DFT results

- CuGeAsSe (space group #160): hybrid DFT (HSE06) (remark: doubtful: it includes the strain energy of another functional's geometry) formation energy -0.23 eV per atom
- Mn$_{2}$FeCo, (11$\bar{2}$0) surface slab, about 7 Å thick, with chromium in place of the outermost manganese: DFT (PBEsol) (remark: doubtful) magnetization M 0.87 μB per atom
- Hf$_{3}$Zr$_{3}$CN$_{5}$ (space group #25), arsenic on the nitrogen site (AsN) (site 3 of 5), substitution level 1/10: r2SCAN+rVV10 D(E) averaged from about 0.4 eV below to about 0.4 eV above E$_{F}$ 0.282 states/eV per atom
- Ti3AlC (space group Pm-3m), As substituting for Al, 25% As: DFT (r2SCAN) D(E) averaged from about 0.4 eV below to about 0.4 eV above E$_{F}$ 0.665 states/eV per atom